Calculated properties

ErPt3 (Pm-3m) / r²SCAN (remark: doubtful) / near-Fermi-level density of states (DOS, window half-width ≈ 0.2 eV) 2.458 states/eV per atom
TiZrBi (P4/nmm), on the lattice of ScZrBi / PET-OMat-S (machine-learned potential) / elastic stiffness constant C44 25.11 GPa / Poisson's ratio ν_H in the Hill approximation 0.326
tetragonal CO2 (carbon dioxide) (P42/mnm, no. 136) / HSE06+D3 / average electron effective mass 0.71 m0
trigonal CsCrSO6 (P312, no. 149), ferromagnetic alignment / LDA / average volume per atom 13.8 Å³/atom
tetragonal Sr3Mg4Y (P4/mmm, no. 123) / GGA-PBEsol / near-Fermi-level density of states (DOS, window half-width ≈ 0.2 eV) 0.932 states/eV per atom / shear modulus (VRH average) 14.36 GPa / VRH Young's modulus 36.08 GPa / elastic stiffness constant C11 33.83 GPa / elastic stiffness constant C12 21.63 GPa / elastic stiffness constant C13 19.61 GPa
Zn8AlGa (C2/m), -1.5% biaxial strain in the (001) plane, other dimensions held / LDA / near-Fermi-level density of states (DOS, window half-width ≈ 0.2 eV) 0.285 states/eV per atom
tetragonal Ta8Hg (I4/mmm, no. 139) / PET-OMAD-S (machine-learned potential) / minimum optical phonon frequency ω_min at the Γ point (imaginary modes negative) 54.25 1/cm
Zr2TiCu3 (P4/mmm) / HSE06 / near-Fermi-level density of states (DOS, window half-width ≈ 0.2 eV) 0.412 states/eV per atom / electron spin polarization in an energy window around E_F -9.34 % / largest single-site spin moment (m_max) 1.013 Bohr magnetons
orthorhombic Sc3RhNi2Ge3 (Amm2, no. 38) / GGA-PBEsol / average volume per atom 15.4 Å³/atom
tetragonal CoSn2 (cobalt distannide) (I4/mcm, no. 140), under uniaxial strain of -2.25% in the [001] direction / GGA-PBEsol / near-Fermi-level density of states (DOS, window half-width ≈ 0.2 eV) 0.459 states/eV per atom / strain-induced change in total energy 5.376 meV per atom / stress along the uniaxial loading direction (positive for tension) -4.561 GPa
monoclinic Sn2Cu5S7 (C2, no. 5) / HSE06 / computed bandgap 0.00 eV; vs expt.: Sn2Cu5S7 (C2): optical gap 1.45 eV (film, direct, p-type, 5.3e20 cm-3 holes, Tauc plot)
orthorhombic Ru3CuPtNi7 (Pmmm, no. 47) / PET-OMat-S (machine-learned potential) / K_0 206 GPa
tetragonal Sc3Ag2 (I4/mmm, no. 139) / HSE06 / formation energy -0.16 eV/atom
tetragonal Pb2CdS3 (I4/mmm, no. 139) / LDA / K_0 64 GPa
tetragonal Hf3PdNi2 (P4/mmm, no. 123) / r2SCAN+rVV10 / average volume per atom 16.4 Å³/atom
triclinic C4H5BrClN3 (P-1, no. 2), ε_biax = +3% in the (001) plane / PET-OMAD-S+D3(BJ) (machine-learned potential) / strain-induced change in total energy 2.094 meV per atom / ⟨σ_∥⟩ (tension positive) 0.818 GPa
cubic HfRhAgSn (F-43m, no. 216) / MACE-MPA-0 (machine-learned potential) (remark: without LO-TO splitting) / maximum zone-center phonon frequency (no LO-TO splitting) 155 1/cm
rhombohedral Sb4Te3 (R-3m, no. 166), under uniaxial strain of -3% in the [11-20] direction / GGA-PBEsol (remark: doubtful: it relaxed to a cell whose proportions differ from the given one's by over 8%) / average volume per atom 30.7 Å³/atom
tetragonal YZnAsO (P4/nmm, no. 129) / GGA-PBEsol / average volume per atom 16.7 Å³/atom
MgLaAgSn2 (I-4m2) / PET-MAD-S 1.6 (machine-learned potential) / minimum optical phonon frequency ω_min at the Γ point (imaginary modes negative) 31.99 1/cm
monoclinic MgK2SiTeSe3 (Cm, no. 8), in the MgTl2SiTeSe3 lattice / r2SCANh / onset of the high-absorption region (α ≥ 10/μm) 4.032 eV / 589 nm reflectivity 17.61 % / index of refraction at 589 nm 2.446 / 589 nm extinction coefficient 0.000 / index of refraction at 193 nm 2.393 / 193 nm extinction coefficient 1.916
trigonal Nb2TiGeC4 (P3m1, no. 156) / HSEsol+SOC / average volume per atom 13.0 Å³/atom
tetragonal Fe2Pd12ZnHg (I4/mmm, no. 139), antiferromagnetic order between adjacent (101) planes / SOGGA11 / near-Fermi-level density of states (DOS, window half-width ≈ 0.4 eV) 1.018 states/eV per atom / largest single-site spin moment (m_max) 3.218 Bohr magnetons
MnCr2GeS6 (R3), R3 order with 75% unlike pairs / GGA-PBEsol / average volume per atom 16.1 Å³/atom
cubic Al3Ga (Pm-3m, no. 221) / vdW-DF3-opt1 / computed bandgap 0.00 eV
NbPd2Al (P4/mmm) / r²SCAN / near-Fermi-level density of states (DOS, window half-width ≈ 0.2 eV) 0.587 states/eV per atom / average v_F 4.960 10⁵ m/s / shear modulus (VRH average) 77.69 GPa / VRH Young's modulus 205.3 GPa / elastic stiffness constant C11 290.2 GPa / elastic stiffness constant C12 118.9 GPa
rhombohedral UAu2Sn (R-3m, no. 166), under uniaxial strain of +0.75% in the [1-100] direction / r²SCAN / net magnetic moment μ 0.00 μ_B/atom
trigonal CsKNaAs (P-3m1, no. 164), in the CsKNaP lattice / GGA-PBEsol / K_0 16 GPa
cubic Ba2CrNbO6 (Fm-3m, no. 225), under uniaxial strain of +1.6% in the [111] direction / WC (remark: not the ground state) / largest single-site spin moment (m_max) 2.541 Bohr magnetons / magnetocrystalline anisotropy energy (positive for an easy axis) -0.003 meV per atom / E_MCA/V (easy axis positive) -0.037 MJ/m³ / orbital moment of the most magnetic element -0.042 Bohr magnetons / strain-induced change in total energy 2.628 meV per atom / stress along the uniaxial loading direction (positive for tension) 4.225 GPa
HfCl4 (P2/c), -1% biaxial strain in the (001) plane / SCAN / average electron effective mass 2.50 m0
tetragonal MoRh3Al2 (P4/mmm, no. 123), under uniaxial strain of +1.5% in the [001] direction / HSE06 / computed bandgap 0.00 eV
HfZr7 (Immm) / OFR2 (remark: doubtful: it includes the strain energy of another functional's geometry) / formation energy 0.02 eV/atom